Calculated properties

With r²SCAN+rVV10, we obtain for a shorted capacitor of tetragonal (P4mm) BaTiO3 (001) between Rh(001) electrodes (16 cation planes thick, ending in TiO2 below and BaO above, fcc Rh strained to fit the film, abrupt single-domain model, polarized toward the top interface) (remark: not checked against measurements) a mid-film out-of-plane polarization as a fraction of the bulk value of 107 %. With r²SCAN+rVV10, we obtain for a wurtzite-type Zn$_{0.67}$Mg$_{0.33}$O(0001) capacitor with Ti-terminated TiN(111) electrodes at zero bias (monodomain film with 8 cation planes, chemically ordered with the minority cation in zigzag chains, lattice mismatch taken up by straining the rocksalt TiN) (remark: not checked against measurements; the electrode is strained by up to 6.1%; an interface reacted; carriers spilled into the film in r2SCAN+rVV10, so barriers and fields reflect a pinned band edge, not the interface) a mid-film out-of-plane polarization as a fraction of the bulk value of 105 %.